Calculations on C on N's site in BN (space group F-43m) (charge 0, spin 1/2, about C3v symmetry, nucleus: B with 4 N at 1.56 to 1.57 Å, 2.91 Å from the atom with the most spin, mean of 3 alike) with r2SCAN on HSE06 geometries (remark: in a test radical the isotropic part was over 25% off the all-electron value) yield a ¹¹B Fermi contact term A_iso of -4.14 MHz and an A_dip(¹¹B) (A∥ = A_iso + 2A_dip) of 0.50 MHz.